Computed values

Task: estimate the rev-vdW-DF2 result for SiF2I adsorbate on Mo3Si(110), Si-terminated (remark: this method missed its lab check).
Answer: formation energy (gas-phase reference states: HF, SiH4, HI, H2) -4.68 eV